gas-phase reaction WCp(CO)2(NO) → W(CO)2(NO) + Cp | ωB97M-V//PBE0-D3(BJ) (remark: not checked against measurements) | BDE at 298 K: 568.2 kJ mol⁻¹ | Gibbs energy change on reaction at 298 K and 1 bar: 504 kJ mol⁻¹ | Gibbs energy change on reaction at 500 K and 1 bar: 459 kJ mol⁻¹ | Gibbs energy change on reaction at 700 K and 1 bar: 414 kJ mol⁻¹
gas-phase reaction CFCl3 → CCl3 + F | ωB97M-V//PBE0-D3(BJ) | BDE at 298 K: 441.9 kJ mol⁻¹ | Gibbs energy change on reaction at 298 K and 1 bar: 397 kJ mol⁻¹ | Gibbs energy change on reaction at 500 K and 1 bar: 366 kJ mol⁻¹ | Gibbs energy change on reaction at 700 K and 1 bar: 335 kJ mol⁻¹
gas-phase reaction NbF5(AsH3) → NbF5 + AsH3 | PBE0-D3(BJ) (remark: not checked against measurements) | BDE at 298 K: 35.1 kJ mol⁻¹ | ΔS_rxn at 298 K and 1 bar: 144 J/(mol K)
gas-phase reaction AlI → Al + I | CCSD(T)//PBE0-D3(BJ) (remark: not checked against measurements) | BDE at 298 K: 351.4 kJ mol⁻¹
the gas-phase reaction Cu(mmp)2 → Cu(mmp) + mmp, mmp: 1-methoxy-2-methyl-2-propoxo | ωB97M-V//PBE0-D3(BJ) (remark: not checked against measurements) | BDE at 298 K: 328.7 kJ mol⁻¹ | Gibbs energy change on reaction at 298 K and 1 bar: 262 kJ mol⁻¹ | Gibbs energy change on reaction at 500 K and 1 bar: 216 kJ mol⁻¹ | Gibbs energy change on reaction at 700 K and 1 bar: 170 kJ mol⁻¹
gas-phase reaction Ru(nacnac)2 → Ru(nacnac) + nacnac, nacnac: N,N'-dimethyl-2,4-pentanediiminato | PBE0-D3(BJ) (remark: not checked against measurements; a ground state's spin is unsure) | BDE at 298 K: 416.7 kJ mol⁻¹ | ΔS_rxn at 298 K and 1 bar: 243 J/(mol K)
gas-phase reaction NHBr2 → NHBr + Br | ωB97M-V//PBE0-D3(BJ) (remark: not checked against measurements) | BDE at 298 K: 155.7 kJ mol⁻¹ | Gibbs energy change on reaction at 298 K and 1 bar: 117 kJ mol⁻¹ | Gibbs energy change on reaction at 500 K and 1 bar: 91 kJ mol⁻¹ | Gibbs energy change on reaction at 700 K and 1 bar: 64 kJ mol⁻¹
gas-phase reaction SiFCl3 → SiFCl2 + Cl | PBE0-D3(BJ) | BDE at 298 K: 456.5 kJ mol⁻¹ | ΔS_rxn at 298 K and 1 bar: 151 J/(mol K)
gas-phase reaction SeMe(vinyl) → SeMe + vinyl | r2SCAN-D4//PBE0-D3(BJ) (remark: not checked against measurements) | BDE at 298 K: 293.8 kJ mol⁻¹
the gas-phase reaction ZnHI → ZnI + H | ωB97M(2)//PBE0-D3(BJ) | BDE at 298 K: 323.2 kJ mol⁻¹
the gas-phase reaction GaMe2Cl → GaMeCl + Me | r2SCAN-D4//PBE0-D3(BJ) (remark: not checked against measurements) | BDE at 298 K: 288.8 kJ mol⁻¹
the gas-phase reaction Pd(allyl)(hfac) → Pd(hfac) + allyl, hfac: hexafluoroacetylacetonato | ωB97M(2)//PBE0-D3(BJ) (remark: not checked against measurements) | BDE at 298 K: 317.6 kJ mol⁻¹
gas-phase reaction Mg(OEt)2 → Mg(OEt) + OEt | r2SCAN-D4//PBE0-D3(BJ) (remark: not checked against measurements) | BDE at 298 K: 361.6 kJ mol⁻¹
gas-phase reaction In(NMe2) → In + NMe2 | CCSD(T)//PBE0-D3(BJ) (remark: not checked against measurements; spin-orbit coupling is treated only roughly) | BDE at 298 K: 244.4 kJ mol⁻¹
gas-phase reaction SiH2I2 → SiHI2 + H | CCSD(T)//PBE0-D3(BJ) | BDE at 298 K: 364.1 kJ mol⁻¹
gas-phase reaction ZrI(OMe)3 → ZrI(OMe)2 + OMe | r2SCAN-D4//PBE0-D3(BJ) (remark: not checked against measurements) | BDE at 298 K: 451.9 kJ mol⁻¹
gas-phase reaction Si(OH)4 → Si(OH)3 + OH | CCSD(T)//PBE0-D3(BJ) (remark: not checked against measurements) | BDE at 298 K: 576.9 kJ mol⁻¹
gas-phase reaction BMe(NMe2)2 → BMe(NMe2) + NMe2 | ωB97M(2)//PBE0-D3(BJ) (remark: not checked against measurements) | BDE at 298 K: 460.0 kJ mol⁻¹
gas-phase reaction FeBr → Fe + Br | CCSD(T)//PBE0-D3(BJ) (remark: a ground state's spin is unsure; a large T1 diagnostic) | BDE at 298 K: 236.2 kJ mol⁻¹
gas-phase reaction Mo(PF3)6 → Mo(PF3)5 + PF3 | r2SCAN-D4//PBE0-D3(BJ) (remark: this method missed its lab check) | BDE at 298 K: 182.4 kJ mol⁻¹
gas-phase reaction Zn(iPr-amd)2 → Zn(iPr-amd) + iPr-amd, iPr-amd: N,N'-diisopropylacetamidinato | PBE0-D3(BJ) (remark: not checked against measurements) | BDE at 298 K: 364.0 kJ mol⁻¹ | ΔS_rxn at 298 K and 1 bar: 216 J/(mol K)
gas-phase reaction CoCl2(OMe2) → CoCl2 + Me2O | CCSD(T)//PBE0-D3(BJ) | BDE at 298 K: 88.2 kJ mol⁻¹
the gas-phase reaction SbCl3(OH2) → SbCl3 + H2O | ωB97M-V//PBE0-D3(BJ) (remark: not checked against measurements; a ligand is only loosely held) | BDE at 298 K: 30.1 kJ mol⁻¹ | Gibbs energy change on reaction at 298 K and 1 bar: -5 kJ mol⁻¹ | Gibbs energy change on reaction at 500 K and 1 bar: -30 kJ mol⁻¹ | Gibbs energy change on reaction at 700 K and 1 bar: -54 kJ mol⁻¹
the gas-phase reaction Pt(tfac)2 → Pt(tfac) + tfac, tfac: trifluoroacetylacetonato | ωB97M-V//PBE0-D3(BJ) (remark: not checked against measurements) | BDE at 298 K: 454.9 kJ mol⁻¹ | Gibbs energy change on reaction at 298 K and 1 bar: 382 kJ mol⁻¹ | Gibbs energy change on reaction at 500 K and 1 bar: 331 kJ mol⁻¹ | Gibbs energy change on reaction at 700 K and 1 bar: 280 kJ mol⁻¹
gas-phase reaction WO2(OMe)2 → WO2(OMe) + OMe | PBE0-D3(BJ) (remark: not checked against measurements) | BDE at 298 K: 428.2 kJ mol⁻¹ | ΔS_rxn at 298 K and 1 bar: 179 J/(mol K)
gas-phase reaction Zr(vinyl)4 → Zr(vinyl)3 + vinyl | ωB97M-V//PBE0-D3(BJ) in PySCF (remark: not checked against measurements) | BDE at 298 K: 314.4 kJ mol⁻¹
the gas-phase reaction Bi(SiMe3)3 → Bi(SiMe3)2 + SiMe3 | PBE0-D3(BJ) (remark: not checked against measurements) | BDE at 298 K: 234.3 kJ mol⁻¹ | ΔS_rxn at 298 K and 1 bar: 203 J/(mol K)
the gas-phase reaction Ga(NMe2)(OH)2 → Ga(OH)2 + NMe2 | CCSD(T)//PBE0-D3(BJ) (remark: not checked against measurements) | BDE at 298 K: 317.5 kJ mol⁻¹
gas-phase reaction ScCp2(NHMe) → ScCp2 + NHMe | r2SCAN-D4//PBE0-D3(BJ) (remark: not checked against measurements) | BDE at 298 K: 345.1 kJ mol⁻¹
gas-phase reaction Se(NHtBu)2 → Se(NHtBu) + NHtBu | ωB97M-V//PBE0-D3(BJ) (remark: not checked against measurements) | BDE at 298 K: 205.4 kJ mol⁻¹ | Gibbs energy change on reaction at 298 K and 1 bar: 142 kJ mol⁻¹ | Gibbs energy change on reaction at 500 K and 1 bar: 97 kJ mol⁻¹ | Gibbs energy change on reaction at 700 K and 1 bar: 53 kJ mol⁻¹
the gas-phase reaction MgCp2(CO) → MgCp2 + CO | PBE0-D3(BJ) (remark: not checked against measurements; a ligand is only loosely held) | BDE at 298 K: 5.0 kJ mol⁻¹ | ΔS_rxn at 298 K and 1 bar: 83 J/(mol K)
gas-phase reaction ZnH(hmds) → ZnH + hmds, hmds: bis(trimethylsilyl)amido | ωB97M-V//PBE0-D3(BJ) (remark: not checked against measurements; unsure, as CCSD(T) disagrees) | BDE at 298 K: 394.4 kJ mol⁻¹ | Gibbs energy change on reaction at 298 K and 1 bar: 342 kJ mol⁻¹ | Gibbs energy change on reaction at 500 K and 1 bar: 305 kJ mol⁻¹ | Gibbs energy change on reaction at 700 K and 1 bar: 270 kJ mol⁻¹